## Ge₃Si₁₁ (space group R3m)
PBEsol results
average electron effective mass: 0.26 m₀

## Hf₂TiSeS₅ (space group P1)
optB88-vdW results
remark: doubtful
average electron effective mass: 0.65 m₀

## Mg4SO3 (space group Amm2)
SCAN+rVV10 results
average electron effective mass: 0.34 m₀

## Ba₄Cd₂BiAsSb₂ (space group Pm)
r2SCAN results
average electron effective mass: 0.42 m₀

## SrCa3Se8 (space group P2)
OFR2 results
remark: doubtful
average electron effective mass: 0.14 m₀

## Ag₃Au₃TaNbS₈ (space group C222)
r²SCAN-L results
average electron effective mass: 0.38 m₀

## CdPb3Te4 (space group Pmm2)
SCAN results
remark: doubtful: the gap is so narrow that the bands may be inverted
average electron effective mass: 0.22 m₀

## Ag2ThBr6 (space group P-31m)
HSE06+D3(BJ) results
average electron effective mass: 0.35 m₀